| compound | symmetry | case | method | volume [Å³ per atom] |
|---|---|---|---|---|
| Cs₂La₂SSe₃ | P3m1 | +1.5% biaxial strain in the (0001) plane | DFT (r2SCAN) | 36.2 |